[LDA on rescaled PBEsol geometries] Rh in Fm-3m, cubic, foreign Co atom on the (111) crystal face, Co adsorbed against a close-packed step (type B, triangular microfacet), adatom spacing 8.0 Å along the step, unreconstructed vicinal (332) with 12.3 Å terraces: magnetic moment of Co = 1.8 μB
[r²SCAN] Ni2Al3 in P-3m1, trigonal, vacancy-mediated cobalt diffusion, on the Ni sublattice, in a pair with one Ni vacancy: magnetic moment of Co (at the transition state) = 1.54 μB, relaxation volume (at the transition state) = 2.2 Å³, shortest Co-Al distance (at the transition state) = 2.29 Å, shortest Co-Ni distance (at the transition state) = 2.79 Å